With r2SCAN ΔSCF on r2SCAN+rVV10 geometries, we obtain for a surface Ru atom (bonded to 6 Al and 4 Ru, and to Cl of the adsorbate; 0.1 Å above the adsorbate-free surface's top heavy atom; one of 3 alike) beside reacted TaCl5 (split into Cl4Ta (on Al and Ru) and Cl (on Al and Ru)) on pristine RuAl (110) facet (coverage 1.00 per nm²) (remark: its lab check passed, but had no case like this; other products may be lower) a Ru 3d5/2 relative binding energy (substrate line set to zero) of 0.02 eV, a Ru 3d5/2 initial-state shift vs. the substrate line of 0.18 eV and a final-state contribution to the Ru 3d5/2 core-level shift relative to the substrate peak of -0.16 eV.